Calculated properties

GGA-PBEsol predicts that a neutral Ga-on-Cr antisite in MgCrGaS4 [Imma] (28-atom cell, from the pure elements) has a formation energy of 0.26 eV. HSE predicts that neutral Vac$_{\mathrm{Ge}}$ in CuGe [P6$_{3}$/mmc] (32-atom cell, Ge-rich) (remark: doubtful: it includes the strain energy of another functional's geometry) has a formation energy of 0.78 eV. HSE gives neutral Vac$_{\mathrm{Ni}}$ (4-fold site) in Ca$_{2}$NbNi$_{3}$As$_{4}$ [P$\bar{4}$m2] (30-atom cell, from the pure elements) (remark: doubtful: it includes the strain energy of another functional's geometry) a formation energy of 1.28 eV. GGA-PBEsol gives neutral Vac$_{\mathrm{La}}$ (10-fold site) in La$_{3}$Pt$_{2}$ [R$\bar{3}$] (30-atom cell, La-rich) (remark: doubtful: a label or description may not fit the structure that was computed) a formation energy of 0.99 eV.